Simulation summary

When the Li-Ag-Cu compound Li$_{4}$AgCu (space group No. 38) is calculated with DFT-HSE06 (remark: doubtful: the cell and its end members may not have kept one structure), the mixing enthalpy with respect to Amm2 Ag$_{5}$Cu and Amm2 Li$_{5}$Cu is -95.01 meV/atom.